{"compound": "bare Ru(0001)", "system": "reaction [C3H7O]* + Hf(NMe2)4 → NMe2* + [C3H7O]Hf(NMe2)3 (Hf(NMe2)4 = tetrakis(dimethylamido)hafnium) at a full inhibitor layer of isopropanol (bound by iPrOH → C3H7O* + ½ H2; 3.8 per nm²), less one molecule per cell,, 1.57 nm² cell, gas at 10 Pa", "method": "transition-state theory on optB88-vdW//r2SCAN+rVV10", "remark": "not checked against measurements; from a constrained structure, not a true saddle; the top may be a constrained point on the way into the layer; with estimated vibrations", "log10(r_net / s⁻¹) per site at 150 °C, competing reactions neglected": -3.3, "log10(r_net / s⁻¹) per site at 250 °C, competing reactions neglected": -3.9, "log10(r_net / s⁻¹) per site at 350 °C, competing reactions neglected": -4.3}
{"compound": "bare W(110)", "system": "reaction HfCp(NMe2)3 → C11H22HfN3* + H* (by C-H scission; HfCp(NMe2)3 = (cyclopentadienyl)tris(dimethylamido)hafnium) at a full inhibitor layer of 1,2,4-triazole (bound by triazole → C2H3N3*; 2.7 per nm²), 1.48 nm² cell, gas at 10 Pa", "method": "transition-state theory on r2SCAN+rVV10", "remark": "not checked against measurements; a product has no bond to the surface, and might desorb; assumes that the H is carried off; with estimated vibrations", "log10(r_net / s⁻¹) per site at 150 °C, competing reactions neglected": -1.1, "log10(r_net / s⁻¹) per site at 250 °C, competing reactions neglected": -2.3, "log10(r_net / s⁻¹) per site at 350 °C, competing reactions neglected": -3.0}
{"compound": "a-HfO₂ with a surface OH coverage of 6.7 per nm²", "system": "reaction O-H* + HfCp(NMe2)3 → O-Hf(C5H5)(NMe2)2* + HNMe2 (HfCp(NMe2)3 = (cyclopentadienyl)tris(dimethylamido)hafnium) at a full inhibitor layer of butanethiol (bound by BuSH + OH* → C4H9S* + H2O; 3.3 per nm²), less one molecule per cell,, 10 Pa gas pressure, 1.19 nm² cell", "method": "transition-state theory on HSE06-D3(BJ)//r2SCAN+rVV10", "remark": "not checked against measurements; an unconfirmed saddle; one patch of a glass that a learned potential made; the separated products may be too high; with estimated vibrations", "log10(r_net / s⁻¹) per site at 150 °C, competing reactions neglected": 3.8, "log10(r_net / s⁻¹) per site at 250 °C, competing reactions neglected": 1.9, "log10(r_net / s⁻¹) per site at 350 °C, competing reactions neglected": 0.5}
{"compound": "(0001) surface of β-Si₃N₄ with 6.0 OH and 6.0 NH groups per square nanometre", "system": "reaction O-H* + SiMe2(NMe2)2 → O-SiMe2(NMe2)* + HNMe2 (SiMe2(NMe2)2 = bis(dimethylamino)dimethylsilane), 10 Pa gas pressure, 1.50 nm² cell", "method": "transition-state theory on r2SCAN+rVV10", "remark": "this method missed its lab check on sticking probabilities; a lower path may exist; the slab has a lower form", "log10(r_net / s⁻¹) per site at 150 °C, competing reactions neglected": -1.9, "log10(r_net / s⁻¹) per site at 250 °C, competing reactions neglected": -2.0, "log10(r_net / s⁻¹) per site at 350 °C, competing reactions neglected": -2.1, "log10(r_net / s⁻¹) per site at 450 °C, competing reactions neglected": -2.2}
{"compound": "clean TiN(100)", "system": "reaction [C2H3O2]* + Mo(NtBu)2(NMe2)2 → NMe2* + [C2H3O2]Mo(NtBu)2(NMe2)* (Mo(NtBu)2(NMe2)2 = bis(tert-butylimido)bis(dimethylamido)molybdenum) at a full inhibitor layer of acetic acid (bound by AcOH → C2H3O2* + ½ H2; 5.6 per nm²), 10 Pa gas pressure, 1.78 nm² cell", "method": "transition-state theory on optB88-vdW//r2SCAN+rVV10", "remark": "not checked against measurements; from a constrained structure, not a true saddle; its electronic state is in doubt; the final products' energy is unknown; with estimated vibrations", "log10(r_net / s⁻¹) per site at 150 °C, competing reactions neglected": -45.1, "log10(r_net / s⁻¹) per site at 250 °C, competing reactions neglected": -37.9, "log10(r_net / s⁻¹) per site at 350 °C, competing reactions neglected": -32.9}
{"compound": "a-Al₂O₃ with a surface OH coverage of 7.2 per nm²", "system": "reaction O-H* + Mo(PhEt)2 → O-Mo(PhEt)(PhEt·H)* (Mo(PhEt)2 = bis(ethylbenzene)molybdenum) at a full inhibitor layer of aniline (bound by aniline + OH* → C6H6N* + H2O; 4.5 per nm²), less one molecule per cell,, 10 Pa gas pressure, 1.11 nm² cell", "method": "transition-state theory on HSE06-D3(BJ)//r2SCAN+rVV10", "remark": "not checked against measurements; from a constrained structure, not a true saddle; one patch of a glass that a learned potential made; the final products' energy is unknown; the slab has a lower form; with estimated vibrations", "log10(r_net / s⁻¹) per site at 150 °C, competing reactions neglected": -76.0, "log10(r_net / s⁻¹) per site at 250 °C, competing reactions neglected": -61.9, "log10(r_net / s⁻¹) per site at 350 °C, competing reactions neglected": -52.3}
{"compound": "a-SiO₂ with a surface OH coverage of 4.1 per nm²", "system": "reaction O-H* + TiI4 → O-TiI3* + HI, 10 Pa gas pressure, 1.45 nm² cell", "method": "transition-state theory on r2SCAN+rVV10", "remark": "this method missed its lab check on sticking probabilities; a lower path may exist; one patch of a glass that a learned potential made; the slab has a lower form", "log10(r_net / s⁻¹) per site at 150 °C, competing reactions neglected": 2.3, "log10(r_net / s⁻¹) per site at 250 °C, competing reactions neglected": 1.4, "log10(r_net / s⁻¹) per site at 350 °C, competing reactions neglected": 0.8, "log10(r_net / s⁻¹) per site at 450 °C, competing reactions neglected": 0.5}
{"compound": "clean Mo(110) surface", "system": "reaction Mo(CO)6 → Mo(CO)6* (between the inhibitors) at a full inhibitor layer of 2,2,6,6-tetramethyl-3,5-heptanedione (enol) (bound by Hthd → C11H19O2* + ½ H2; 1.3 per nm²), 10 Pa gas pressure, 1.54 nm² cell", "method": "transition-state theory on rev-vdW-DF2//r2SCAN+rVV10", "remark": "not checked against measurements; from a constrained structure, not a true saddle; the top may be a constrained point on the way into the layer; with estimated vibrations", "log10(r_net / s⁻¹) per site at 150 °C, competing reactions neglected": 0.5, "log10(r_net / s⁻¹) per site at 250 °C, competing reactions neglected": 0.0, "log10(r_net / s⁻¹) per site at 350 °C, competing reactions neglected": -0.2}
{"compound": "Cu2O(100) with 5.6 bridging OH per nm² (a model of copper's native oxide)", "system": "reaction Mo(C6H6)2 → Mo(C6H6)* + C6H6, 1.43 nm² cell, gas at 10 Pa", "method": "transition-state theory on rev-vdW-DF2//r2SCAN+rVV10", "remark": "this method missed its lab check on sticking probabilities; a higher saddle may lie on the way; a lower path may exist; a structure isn't fully relaxed; an unconfirmed saddle; its electronic state is in doubt; with estimated vibrations", "log10(r_net / s⁻¹) per site at 150 °C, competing reactions neglected": -10.3, "log10(r_net / s⁻¹) per site at 250 °C, competing reactions neglected": -8.2, "log10(r_net / s⁻¹) per site at 350 °C, competing reactions neglected": -6.7, "log10(r_net / s⁻¹) per site at 450 °C, competing reactions neglected": -5.6}
{"compound": "amorphous Si₂N₂O (1.7 NH₂/nm², 3.4 OH/nm², 3.4 NH/nm²)", "system": "reaction Ru(tmm)(CO)3 → Ru(tmm)(CO)2* + CO (Ru(tmm)(CO)3 = tricarbonyl(trimethylenemethane)ruthenium) at a full inhibitor layer of (dimethylamino)trimethylsilane (bound by SiMe3(NMe2) + H* → SiC3H9* + C2H7N; 2.5 per nm²), 10 Pa gas pressure, 1.18 nm² cell", "method": "transition-state theory on r2SCAN+rVV10", "remark": "not checked against measurements; a spectator ligand has slipped on or left its metal; from a constrained structure, not a true saddle; its edge-sharing tetrahedra may be unusually reactive; one patch of a glass that a learned potential made; the slab has a lower form; with estimated vibrations", "log10(r_net / s⁻¹) per site at 150 °C, competing reactions neglected": -28.4, "log10(r_net / s⁻¹) per site at 250 °C, competing reactions neglected": -23.0, "log10(r_net / s⁻¹) per site at 350 °C, competing reactions neglected": -19.3}
{"compound": "hydroxylated wurtzite ZnO(0001), with 5.6 bridging OH per nm²", "system": "reaction aniline → NHPh* + H* (by N-H scission), 1.08 nm² cell, gas at 10 Pa", "method": "transition-state theory on HSE06-D3(BJ)//r2SCAN+rVV10", "remark": "r2SCAN+rVV10 missed its lab check on sticking probabilities; includes a rearrangement of the surface; the polar slab has an unscreened field; the product can fall back, so it assumes a further step that takes 1 s", "log10(r_net / s⁻¹) per site at 150 °C, competing reactions neglected": -3.3, "log10(r_net / s⁻¹) per site at 250 °C, competing reactions neglected": -2.7, "log10(r_net / s⁻¹) per site at 350 °C, competing reactions neglected": -3.4, "log10(r_net / s⁻¹) per site at 450 °C, competing reactions neglected": -4.9}
{"compound": "hydroxylated monoclinic ZrO2(-111), with 4.5 bridging OH per nm²", "system": "reaction O-H* + Ru(dmpd)2 → O-Ru(dmpd)* + Hdmpd (Ru(dmpd)2 = bis(2,4-dimethylpentadienyl)ruthenium), 1.33 nm² cell, gas at 10 Pa", "method": "transition-state theory on ωB97M-V//r2SCAN+rVV10", "remark": "r2SCAN+rVV10 missed its lab check on sticking probabilities; an upper limit", "log10(r_net / s⁻¹) per site at 150 °C, competing reactions neglected": -6.2, "log10(r_net / s⁻¹) per site at 250 °C, competing reactions neglected": -5.1, "log10(r_net / s⁻¹) per site at 350 °C, competing reactions neglected": -4.5, "log10(r_net / s⁻¹) per site at 450 °C, competing reactions neglected": -4.1}
{"compound": "H-passivated Si(110) with a single H bonded to every outermost Si atom", "system": "reaction Si-H* + SiCl4 → Si-Cl* + SiHCl3, 10 Pa gas pressure, 1.25 nm² cell", "method": "transition-state theory on rev-vdW-DF2//r2SCAN+rVV10", "remark": "this method missed its lab check on sticking probabilities", "log10(r_net / s⁻¹) per site at 150 °C, competing reactions neglected": -18.7, "log10(r_net / s⁻¹) per site at 250 °C, competing reactions neglected": -15.1, "log10(r_net / s⁻¹) per site at 350 °C, competing reactions neglected": -12.6, "log10(r_net / s⁻¹) per site at 450 °C, competing reactions neglected": -10.8}
{"compound": "wurtzite CoO(0001) with 5.7 bridging OH per nm² (a model of cobalt's native oxide)", "system": "reaction Ru(dmbd)(CO)3 → C9H9O3Ru* + H* (by C-H scission; Ru(dmbd)(CO)3 = tricarbonyl(2,3-dimethylbutadiene)ruthenium), 1.40 nm² cell, gas at 10 Pa", "method": "transition-state theory on optB88-vdW//r2SCAN+rVV10", "remark": "r2SCAN+rVV10 missed its lab check on sticking probabilities; a by-product's leaving isn't counted; a lower path may exist; the product can fall back, so it assumes a further step that takes 1 s; this method nearly closes the oxide's gap; with estimated vibrations", "log10(r_net / s⁻¹) per site at 150 °C, competing reactions neglected": -13.1, "log10(r_net / s⁻¹) per site at 250 °C, competing reactions neglected": -13.5, "log10(r_net / s⁻¹) per site at 350 °C, competing reactions neglected": -13.7, "log10(r_net / s⁻¹) per site at 450 °C, competing reactions neglected": -13.9}
{"compound": "clean Co(0001) surface", "system": "reaction MoCl5 → MoCl4* + Cl* at a full inhibitor layer of (dimethylamino)trimethylsilane (bound by SiMe3(NMe2) → SiC5H14N* + ½ H2; 2.0 per nm²), less one molecule per cell,, 10 Pa gas pressure, 1.47 nm² cell", "method": "transition-state theory on rev-vdW-DF2//r2SCAN+rVV10", "remark": "not checked against measurements; the product can fall back, so it assumes a further step that takes 1 s; with estimated vibrations", "log10(r_net / s⁻¹) per site at 250 °C, competing reactions neglected": -1.6, "log10(r_net / s⁻¹) per site at 400 °C, competing reactions neglected": -1.2, "log10(r_net / s⁻¹) per site at 550 °C, competing reactions neglected": -1.0}
{"compound": "bare Cu(111)", "system": "reaction [C4H9S]* + SiH3(NiPr2) → NiPr2* + [C4H9S]SiH3 (SiH3(NiPr2) = (diisopropylamino)silane) at a full inhibitor layer of butanethiol (bound by BuSH → C4H9S* + ½ H2; 6.1 per nm²), less one molecule per cell,, 1.48 nm² cell, gas at 10 Pa", "method": "transition-state theory on optB88-vdW//r2SCAN+rVV10", "remark": "not checked against measurements; a surface atom is drawn up, over an unknown barrier; from a constrained structure, not a true saddle; the final products' energy is unknown; with estimated vibrations", "log10(r_net / s⁻¹) per site at 150 °C, competing reactions neglected": -32.7, "log10(r_net / s⁻¹) per site at 250 °C, competing reactions neglected": -26.7, "log10(r_net / s⁻¹) per site at 350 °C, competing reactions neglected": -22.6}
{"compound": "amorphous WO₃ slab with a surface OH density of 4.1 per nm², modeling the native oxide on tungsten", "system": "reaction Hf(OiPr)4 → Hf(OiPr)3* + OiPr* (Hf(OiPr)4 = tetraisopropoxohafnium), 10 Pa gas pressure, 1.46 nm² cell", "method": "transition-state theory on rev-vdW-DF2//r2SCAN+rVV10", "remark": "this method missed its lab check on sticking probabilities; one patch of a glass that a learned potential made; the product can fall back, so it assumes a further step that takes 1 s; with estimated vibrations", "log10(r_net / s⁻¹) per site at 150 °C, competing reactions neglected": -6.4, "log10(r_net / s⁻¹) per site at 250 °C, competing reactions neglected": -6.5, "log10(r_net / s⁻¹) per site at 350 °C, competing reactions neglected": -8.5, "log10(r_net / s⁻¹) per site at 450 °C, competing reactions neglected": -10.0}
{"compound": "clean Pt(111) surface", "system": "reaction MoCl5 → MoCl4* + Cl* at a full inhibitor layer of trimethoxy(propyl)silane (bound by Si(nPr)(OMe)3 → SiC6H15O3* + ½ H2; 1.8 per nm²), 10 Pa gas pressure, 1.67 nm² cell", "method": "transition-state theory on optB88-vdW//r2SCAN+rVV10", "remark": "not checked against measurements; from a constrained structure, not a true saddle; its electronic state is in doubt; the adsorbed precursor is ionized, so this holds only at about one per cell; the inhibitors move aside, over an unknown barrier; the product can fall back, so it assumes a further step that takes 1 s; the rate leaves out the wait in a deeper state, so may be far too fast; the top may be a constrained point on the way into the layer; with estimated vibrations", "log10(r_net / s⁻¹) per site at 250 °C, competing reactions neglected": 1.1, "log10(r_net / s⁻¹) per site at 400 °C, competing reactions neglected": -2.2, "log10(r_net / s⁻¹) per site at 550 °C, competing reactions neglected": -4.2}